Computed values

Zn2Ta (space group P63/mmc) / DFT (r2SCAN) / nearest neighbours (Zn–Zn) 2.42 Å / nearest neighbours (Ta–Zn) 2.90 Å
CoZr2Sc (space group P4mm) / DFT (r2SCAN) / nearest neighbours (Sc–Co) 2.75 Å / nearest neighbours (Zr–Co) 2.76 Å / nearest neighbours (Zr–Zr) 3.14 Å
Y8Si3Te4Se (space group R-3m) / r2SCAN+rVV10 / nearest neighbours (Y–Si) 2.85 Å / nearest neighbours (Y–Se) 2.93 Å / nearest neighbours (Y–Te) 3.08 Å
Pt6CoFe (space group P4/mmm) / DFT (r2SCAN) / nearest neighbours (Co–Pt) 2.74 Å / nearest neighbours (Fe–Pt) 2.74 Å / nearest neighbours (Pt–Pt) 2.74 Å
Ga3ZnSr3 (space group C2/m) / DFT (r2SCAN) / nearest neighbours (Ga–Ga) 2.59 Å / nearest neighbours (Zn–Ga) 2.68 Å / nearest neighbours (Sr–Ga) 3.26 Å
AgCeFrS3 (space group Cmcm) / r2SCAN+rVV10 / nearest neighbours (Ag–S) 2.48 Å / nearest neighbours (Ce–S) 2.76 Å / nearest neighbours (Fr–S) 3.55 Å
C8H14Cl4O5Sn2 (space group P-1) / r2SCAN+rVV10 / nearest neighbours (H–C) 1.08 Å / nearest neighbours (C–O) 1.24 Å / nearest neighbours (C–Cl) 1.77 Å / nearest neighbours (Sn–O) 2.05 Å
Al6Cu6Ti (space group Immm) / DFT (r2SCAN) / nearest neighbours (Cu–Cu) 2.45 Å / nearest neighbours (Cu–Al) 2.50 Å / nearest neighbours (Ti–Al) 2.85 Å
Pu3InRb3S8 (space group R-3m) / r2SCAN+rVV10 / nearest neighbours (In–S) 2.68 Å / nearest neighbours (Pu–S) 2.77 Å / nearest neighbours (Rb–S) 3.31 Å
Pd5SnBi (space group P4/mmm) / DFT (r2SCAN) / nearest neighbours (Pd–Sn) 2.65 Å / nearest neighbours (Pd–Bi) 2.90 Å
RaAtBr (space group Pnma) / r2SCAN+rVV10 / nearest neighbours (Ra–Br) 3.36 Å / nearest neighbours (Ra–At) 3.77 Å
IrCo2Sr3O9 (space group C2) / r2SCAN+U / nearest neighbours (Co–O) 1.81 Å / nearest neighbours (Ir–O) 1.92 Å / nearest neighbours (Sr–O) 2.68 Å
AgTl2PSe4 (space group I-4) / r2SCAN+rVV10 / nearest neighbours (P–Se) 2.23 Å / nearest neighbours (Ag–Se) 2.63 Å / nearest neighbours (Tl–Se) 3.19 Å
Zr4GeC3 (space group P63/mmc) / DFT (r2SCAN) / nearest neighbours (Zr–C) 2.27 Å / nearest neighbours (Zr–Ge) 2.89 Å
Fe2PuGeC (space group Cmcm) / DFT (r2SCAN) / nearest neighbours (Fe–C) 1.85 Å / nearest neighbours (Fe–Ge) 2.43 Å / nearest neighbours (Pu–C) 2.60 Å
Au5Mn3 (space group C2/m) / DFT (r2SCAN) / nearest neighbours (Mn–Au) 2.69 Å / nearest neighbours (Au–Au) 2.81 Å
Ti3Ge (space group Pm-3m) / DFT (r2SCAN) / nearest neighbours (Ti–Ge) 2.83 Å / nearest neighbours (Ti–Ti) 2.83 Å
Sn2Pd4CaBa (space group P-6m2) / DFT (r2SCAN) / nearest neighbours (Pd–Sn) 2.71 Å / nearest neighbours (Ca–Pd) 2.88 Å / nearest neighbours (Ba–Pd) 3.33 Å
ZnNa2Rb3F9 (space group P-3m1) / DFT (r2SCAN) / nearest neighbours (Zn–F) 1.92 Å / nearest neighbours (Na–F) 2.21 Å / nearest neighbours (Rb–F) 2.95 Å
La3Ir4Sn13 (space group Pm-3n) / DFT (r2SCAN) / nearest neighbours (Ir–Sn) 2.69 Å / nearest neighbours (Sn–Sn) 2.99 Å / nearest neighbours (La–Sn) 3.45 Å
PbLi2SiSeS3 (space group Cm) / DFT (r2SCAN) / nearest neighbours (Si–S) 2.13 Å / nearest neighbours (Si–Se) 2.28 Å / nearest neighbours (Li–S) 2.44 Å / nearest neighbours (Pb–S) 2.99 Å
MgNiVO9P2 (space group Pnma) / r2SCAN+U / nearest neighbours (P–O) 1.51 Å / nearest neighbours (V–O) 1.69 Å / nearest neighbours (Ni–O) 2.00 Å / nearest neighbours (Mg–O) 2.03 Å
YSc5Mg6 (space group Immm) / DFT (r2SCAN) / nearest neighbours (Sc–Mg) 3.10 Å / nearest neighbours (Y–Mg) 3.20 Å
Zn2Cu9Ca (space group I41/amd) / DFT (r2SCAN) / nearest neighbours (Cu–Zn) 2.45 Å / nearest neighbours (Ca–Cu) 3.14 Å
GaBaSb3 (space group Cc) / r2SCAN+rVV10 / nearest neighbours (Ga–Sb) 2.63 Å / nearest neighbours (Ba–Sb) 3.40 Å
Zn2Ag2SrBa (space group P-3m1) / DFT (r2SCAN) / nearest neighbours (Ag–Zn) 2.69 Å / nearest neighbours (Sr–Ag) 3.37 Å / nearest neighbours (Ba–Zn) 3.57 Å
Pu2Tl3SbSe6 (space group C2/m) / r2SCAN+rVV10 / nearest neighbours (Sb–Se) 2.88 Å / nearest neighbours (Pu–Se) 2.92 Å / nearest neighbours (Tl–Se) 3.28 Å
MoGaInO6 (space group P42nm) / DFT (r2SCAN) / nearest neighbours (Mo–O) 1.87 Å / nearest neighbours (Ga–O) 1.97 Å / nearest neighbours (In–O) 2.12 Å
NiGeO3 (space group Pmma) / r2SCAN+U / nearest neighbours (Ge–O) 1.73 Å / nearest neighbours (Ni–O) 1.98 Å
Sc5As2 (space group C2/c) / DFT (r2SCAN) / nearest neighbours (Sc–As) 2.68 Å
NbIBr3Cl (space group P-1) / r2SCAN+rVV10 / nearest neighbours (Nb–Cl) 2.33 Å / nearest neighbours (Nb–Br) 2.43 Å / nearest neighbours (Nb–I) 2.63 Å
La3SnS2 (space group Immm) / r2SCAN+rVV10 / nearest neighbours (La–S) 2.99 Å / nearest neighbours (La–Sn) 3.07 Å